First-principles data

crystal, space group, theory, result
C9H11Br2NO2, No. 2, r2SCAN+rVV10 shifted to the HSE06 gap, onset of direct absorption at 1 per μm 4.17 eV; computed onset above band gap 0.09 eV; onset of direct absorption at 10 per μm 5.87 eV; direct absorption at 589 nm 0.00 per μm; efficiency of an ideal solar cell 0.5 μm thick by direct absorption 0.0 %
Ca2MgAsP, Cmc21, r²SCAN, electron density of states mass 0.54 m_e; effective density of conduction states at 300 K 1e+19 per cm³; distance to the next conduction band 1.01 eV; hole mass 0.81 m_e; hole density of states mass 1.2 m_e; effective density of valence states at 300 K 3.1e+19 per cm³
Sn2Mg5Si2, No. 64, HSE, computed band gap with spin-orbit coupling 0.00 eV
Zn3Rh2Mg2, No. 12, r²SCAN, "electrons per atom (filled shells, Rh 4d) 8.9; band centre from the Fermi level (filled shells, Rh 4d) -2.34 eV; electrons per atom (filled shells, Zn 3d) 10; band centre from the Fermi level (filled shells, Zn 3d) -7.48 eV"